Calculated properties

[AsO(C2H3O2)2(OH)2]- (solvent: water), trigonal bipyramidal, singlet, ligand bound by 2 carboxyl O; ligand, in any protonation state: acetate | ωB97M-V/SMD//B3LYP-D4 with no outer waters | intrinsic atomic orbital charge on As 2.10 e | mean intrinsic atomic orbital charge per acetate ligand -0.55 e | mean intrinsic atomic orbital charge per hydroxide ligand -0.47 e | intrinsic atomic orbital charge on the oxo ligand -1.06 e | intrinsic atomic orbital charge on the most positive H 0.384 e
bcc Nb, diffusion of niobium-site titanium via niobium vacancies, path: the lowest for long-range travel | DFT-PBEsol (remark: a rival form or path lies close; an unconfirmed saddle; this method missed its lab check) | lowest principal value of the saddle's elastic dipole less the ground state's orientation average (positive if it expands the crystal) -5.4 eV | middle principal value of the saddle's elastic dipole less the ground state's orientation average (positive if it expands the crystal) 1.7 eV | highest principal value of the saddle's elastic dipole less the ground state's orientation average (positive if it expands the crystal) 1.9 eV
amorphous In-Zn-O with In:Zn = 1:1, O atom (bonded to 2 In and 2 Zn; 2.83 Å from the defect) at an O vacancy holding one H (charge +1; as H on metal; the missing O was bonded to 1 In and 2 Zn; nearest metals Zn at 1.8 Å, Zn at 1.9 Å, In at 2.4 Å, In at 3.4 Å and Zn at 3.5 Å) | HSE06 on r²SCAN geometries (remark: such values missed their lab check; a learned potential made the glass) | quadrupole coupling C_Q of ¹⁷O -2.31 MHz
Ge- and Ce-codoped o-ZrO2 (Pca2₁), Ge at 3.12% and Ce at 3.12% of the cation sublattice, fully relaxed, one Zr30GeCeO64 special quasirandom structure (SQS), single-domain, x_1 along the long axis and x_3 along P, with P referenced to fluorite | DFT-r2SCAN (remark: not checked against measurements) | elastic constant C44 79 GPa | elastic constant C55 70 GPa | elastic constant C66 106 GPa
amorphous oxide with a metal composition of In:Ga:Zn = 1:4:1, O atom (bonded to 2 In and 1 Ga; to 1 In and 2 Ga without the defect; 3.27 Å from the defect) at interstitial H (charge -1; as H on metal; nearest metals In at 1.8 Å, In at 3.0 Å, Ga at 3.1 Å, Ga at 3.2 Å and Ga at 3.2 Å) | DFT-r2SCAN (remark: not checked against measurements; a learned potential made the glass; usually not the lowest form at this charge; includes a lasting rearrangement of the glass; without the cell's charged background, about 0.2 eV higher per unit of positive charge; with the core hole its sign may differ) | initial-state O 1s binding-energy shift (relative to its element's mean in the defect-free film) 0.27 eV | initial-state O 1s binding-energy shift (relative to the same atom without the defect) -0.61 eV
hexagonal Ti5Si3 (space group P6_3/mcm), hafnium at the silicon position, chemical-potential range limited by precipitation of the pure elements or by vacancies forming spontaneously, without other compounds as competing phases | RPBE on r²SCAN geometries (remark: not checked against measurements) | solution energy (Ti-rich, Hf from bulk Hf) 1.92 eV | solution energy (Si-rich, Hf from bulk Hf) 3.92 eV
amorphous Ga-Zn-O with Ga:Zn = 1:5, Zn atom (bonded to 4 O; 3.90 Å from the defect) at an O vacancy (charge 0; the missing O was bonded to 1 Ga and 2 Zn; nearest metals Zn at 1.6 Å, Zn at 1.6 Å, Ga at 1.6 Å, Zn at 3.2 Å and Zn at 3.4 Å) | HSE06 on r²SCAN geometries (remark: such values missed their lab check; a learned potential made the glass) | quadrupole coupling C_Q of ⁶⁷Zn 27.5 MHz
surface reaction N(CH3)2(a) → CH3NCH2(a) + H(a) on the Si termination of NbSi2(10-12) in the presence of 13.7 preadsorbed Si atoms per nm², supercell area of 1.53 nm² | harmonic transition-state theory on RPBE//rev-vdW-DF2 (remark: the surface itself rearranges; the layer rearranges into a lower form than its reference; the layer has a lower arrangement that the search missed) | log10 of the backward rate constant in s⁻¹ (300 °C, per site at unit coverages) 5.1
the reaction cyclo[CH2CH2CH2CH2CH]* → cyclo[CH2CH2CH2CHCH]* + H* on Al/Cu-terminated θ-CuAl2(101) | optB88-vdW//rev-vdW-DF2 (remark: not checked against measurements) | reaction energy (each species adsorbed separately) 0.57 eV
monoclinic InGaZnO4 (space group P2/m), pair made of a missing zinc atom and magnesium at the zinc position, cation-ordered structure, total magnetic moment 1 μB for q = +1 and 0 μB for q = 0 | HSE06 + one-dimensional multiphonon theory (remark: one charge is never the lowest (negative U); near or past the s-wave limit, so it only shows fast capture; such values missed their lab check badly, and real capture can be far faster) | direct multiphonon capture cross-section at 300 K (hole capture at charge 0) 4.2e-14 cm² | direct multiphonon capture cross-section at 150 K (hole capture at charge 0) 6.7e-14 cm² | direct multiphonon capture cross-section at 450 K (hole capture at charge 0) 3e-14 cm² | direct multiphonon capture coefficient at 300 K (hole capture at charge 0) 3.4e-07 cm³/s | activation energy of the capture cross-section near 300 K (hole capture at charge 0) -0.02 eV
chromium substituting for tungsten in a free-standing 2H Janus WSSe single layer | rev-vdW-DF2 (remark: its spin or shape changed in this method; not checked against measurements) | formation energy when neutral (from bcc Cr and bcc W) 0.46 eV
4H-SiC, pair made of the oxygen interstitial and scandium at the silicon position, 4H polytype, charge +1, C1 but nearly Cs symmetry, local vibrational mode: the 2nd highest of 2, mostly of atoms other than the defect's O | DFT-r2SCAN (remark: the ground state's spin is unsure; may lie within the host's longitudinal optical band) | share of the mode's kinetic energy (on a C 1.37 Å from the defect's O) 0.67 | share of the mode's kinetic energy (on a nearby Si, the higher in share of 2 such) 0.10 | share of the mode's kinetic energy (on a nearby Si, the lower in share of 2 such) 0.10
hexagonal La2O3 (space group P-3m1), Hf on La's site, net spin 1 μB at charge 0 and 0 μB at charge -1, in a metastable form at charge 0 | HISS + one-dimensional multiphonon theory with HSE06 coupling (remark: one charge is never the lowest (negative U); such values missed their lab check badly, and real capture can be far faster) | direct multiphonon capture cross-section at 300 K (electron capture at charge 0) 9.3e-15 cm²
isolated slab with 6 metal-atom layers built from bulk ferroelectric Pca21 ZrO2 in the (010) orientation, 2×1 surface cell, polar axis c, bare, 2 Al on the Zr sublattice and 1 O vacancy per 54 Å² cell, defects in the middle layers | r²SCAN on r²SCAN+rVV10 geometries (remark: not checked against measurements; the doped film is only metastable; includes a rearrangement of a face) | solution energy (taking up corundum and giving off monoclinic ZrO2) 0.614 eV per Al | magnitude of the change on doping in the vacuum-level step 0.04 eV
ScF3(100) at its fivefold site, reaction Sc* + 3 F* + N2H4(g) → Sc vacancy + ScF3(N2H4)(g) at a top Sc atom (originally bonded to 5 F), 1.62 nm² cell | r²SCAN+rVV10 (remark: not checked against measurements; includes a rearrangement of the surface; the vacancy's form may be peculiar to r2SCAN+rVV10) | overall reaction energy per atom removed 3.86 eV
amorphous In-Zn-O with In:Zn = 5:1, O atom (bonded to 3 In and 1 Zn; 3.26 Å from the defect) at an O vacancy holding one H (charge +1; as H on metal; the missing O was bonded to 4 In; nearest metals In at 2.1 Å, In at 2.2 Å, In at 2.2 Å, In at 2.4 Å and In at 3.8 Å) | DFT-r2SCAN (remark: not checked against measurements; a learned potential made the glass; includes a lasting rearrangement of the glass; without the cell's charged background, about 0.2 eV higher per unit of positive charge; with the core hole its sign may differ) | initial-state O 1s binding-energy shift (relative to its element's mean in the defect-free film) -0.02 eV | initial-state O 1s binding-energy shift (relative to the same atom without the defect) 0.07 eV
AlN(10-10) surface with every topmost Al capped by one OH and every topmost N by one H, C atom (in C6H18N3Ti; bonded to 3 H and N; one of 6 alike) of the adsorbed product of the step O-H* + Ti(NMe2)4 → O-Ti(NMe2)3* + HNMe2, surface concentration Γ = 1.08 nm⁻² | r²SCAN on r²SCAN+rVV10 geometries (remark: the surface is metastable, as it has a lower form; the product may have lower forms) | Bader charge of C (ground state) 0.40 e | Bader charge of C (with the core hole, counting its charge) -0.75 e | adsorbate's gain of Bader electrons with the core hole (which overstates the charge transfer) 0.12 | range of the initial-state C 1s shifts over the like atoms (highest less lowest) 0.42 eV
MoF6(ads) on Si-terminated t-MoSi2(112) (Cl precoverage = 6.5 nm⁻²), supercell area of 1.24 nm² | rev-vdW-DF2 (remark: this method missed its lab check on clean surfaces; the surface itself rearranges; the layer rearranges into a higher form than its reference, and a lower one may exist; may include a further rebuilding of the surface) | adsorption energy (negative if bound) -0.97 eV
Ru(0001), with a quarter layer of O in hcp hollows (2×2), band of the Ru-O stretch of O bonded to four Ru (one mode per cell) at the reacting site after the step RuCp2 → Ru(C5H5)* + C5H5*, 1.0 nm² surface cell | r²SCAN+rVV10 (remark: such values missed their lab check in r2SCAN+rVV10; the product may have lower forms) | harmonic wavenumber 471 cm-1 | harmonic wavenumber with D in place of H 470 cm-1
amorphous oxide with a metal composition of In:Ga:Zn = 2:3:1, Ga atom (bonded to 4 O; 3.99 Å from the defect) at an O vacancy holding one H (charge +1; as H on metal; the missing O was bonded to 1 In and 2 Ga; nearest metals Ga at 1.6 Å, In at 2.5 Å, Ga at 2.8 Å, Ga at 2.8 Å and In at 3.2 Å) | DFT-r2SCAN (remark: such values missed their lab check; a learned potential made the glass; includes a lasting rearrangement of the glass) | quadrupole coupling C_Q of ⁷¹Ga 8.5 MHz | field-gradient asymmetry η 0.81
CHOH(ads) → COH(ads) + H(ads) on Al-terminated D023-ZrAl3(110) | optB88-vdW//rev-vdW-DF2 (remark: not checked against measurements) | reaction energy (each species adsorbed separately) 0.46 eV
beta-Ga2O3, pair made of zinc at the gallium position and germanium at the gallium position, charge +1, spin 1/2, on the Ga site with 4 O at a mean 1.84 Å and the Ga site with 4 O at a mean 1.84 Å, about C1 symmetry, nucleus: Ga with 4 O at 1.81 to 1.91 Å, 1.91 Å from the atom with the most spin | r²SCAN on HSE06 geometries (remark: the isotropic part lacks core polarization; in a test radical the isotropic part was over 25% off the all-electron value) | isotropic ⁶⁹Ga hyperfine coupling a -66.1 MHz | axial ⁶⁹Ga hyperfine coupling b (A∥ = a + 2b) -1.18 MHz
O vacancy plus H close to the interface between SiO2 and a polar face of GaN, a-SiO2/GaN(000-1) N-face, interface 2, 1.4 Å into the a-SiO2 | DFT-HSE06 (remark: one site in one model; the passivant doesn't stay bonded at the defect; a nearby site is lower; a lower state of another sort isn't counted; includes a wider rearrangement of the stack; this method missed its lab check) | transition level above valence band of GaN (+3/+1) 1.78 eV
O vacancy with 2 N replacing 2 neighboring O near the a-SiO2/a-InGaZnO4 interface (model 2), z = 6.6 Å into amorphous InGaZnO4, with z = 0 at interface 1 | TASK (remark: one site in one model; a metastable level in HSE06; involves a charge at which two N have bonded as N2 or its anion; includes a wider rearrangement of the stack; an unsure charge correction; the same calculation in HSE06 missed its lab check) | transition level above valence band of amorphous InGaZnO4 (+5/+4) 1.45 eV